First-principles data

Ca2RhPt3 (R-3m), neutral hydrogen interstitial, calculated in a cell of 24 atoms by HSE12s => density of states within about 0.4 eV of the Fermi energy 0.434 states/eV per atom
Cu3Sn (P63/mmc), substitutional hafnium impurity at the tin site, on 1 of 6 sublattice sites by r2SCAN+SOC => density of states within about 0.4 eV of the Fermi energy 0.296 states/eV per atom